crystal & system & theory & remark & result \\
\hline
excess fluorine atom in a-Ti$_{47}$N$_{33}$O$_{20}$ & one supercell, highest-energy transition state of the easiest percolating path, with Ti atoms at 1.93, 1.98 and 2.41 Å, ZPE not included & RPBE on rescaled r2SCAN geometries & not checked against measurements; for H in metallic glasses such barriers are mostly above the measured ones; a learned potential made the glass & energy barrier to permeation per permeating atom measured from gas-phase F$_2$ -1.97 eV \\
excess oxygen atom in a-Ni$_{60}$Nb$_{40}$ & averaged over structural models, ZPE neglected & r2SCAN meta-GGA & not checked against measurements; an unconverged hop may be higher; for H in metallic glasses such barriers are mostly above the measured ones; a learned potential made the glass & overall activation barrier per atom for permeation from triplet O$_2$ in the gas phase -1.92 eV \\
excess nitrogen atom in a-Ta$_4$N & single cell, highest saddle of the easiest percolating path, local environment Ta(1.98), Ta(1.99), Ta(2.04), Ta(2.08) Å, no ZPE & RPBE on rescaled r2SCAN geometries & not checked against measurements; exchange with the host's own atoms wasn't searched, and may be easier; for H in metallic glasses such barriers are mostly above the measured ones; a learned potential made the glass & energy barrier to permeation per permeating atom measured from gas-phase N$_2$ 0.14 eV; diffusivity activation energy (E$_a$) 2.24 eV \\
excess chlorine atom in a-Al$_{60}$Ti$_{40}$ & in one cell, at the highest saddle of the easiest endless path, with nearby atoms Ti 2.26, Al 2.29, Ti 2.33, Ti 2.34 Å away, without zero-point energy & r2SCAN meta-GGA & not checked against measurements; for H in metallic glasses such barriers are mostly above the measured ones; a learned potential made the glass & energy barrier to permeation per permeating atom measured from gas-phase Cl$_2$ 1.27 eV \\
excess chlorine atom in a-Ta$_{50}$C$_{25}$N$_{25}$ & averaged over structural models, ZPE neglected & r2SCAN meta-GGA & not checked against measurements; for H in metallic glasses such barriers are mostly above the measured ones; a learned potential made the glass & energy barrier to permeation per permeating atom measured from gas-phase Cl$_2$ 3.88 eV \\
excess nitrogen atom in a-Ta$_{50}$C$_{25}$N$_{25}$ & in one cell, at the highest saddle of the easiest endless path, with nearby atoms Ta 2.01, C 2.06, Ta 2.09, Ta 2.13 Å away, without zero-point energy & RPBE on rescaled r2SCAN geometries & not checked against measurements; exchange with the host's own atoms wasn't searched, and may be easier; for H in metallic glasses such barriers are mostly above the measured ones; a learned potential made the glass & energy barrier to permeation per permeating atom measured from gas-phase N$_2$ 1.74 eV \\